Calculated properties

Q: What does optB88-vdW//rev-vdW-DF2 give for the reaction BF3* → BF2* + F* on Mo(111) (remark: the same calculation in rev-vdW-DF2 missed its lab check)?
A: The activation energy (Ea) relative to the adsorbed reactant state is 0.32 eV and the energy of the activated complex relative to the reactant in the gas phase is -0.91 eV.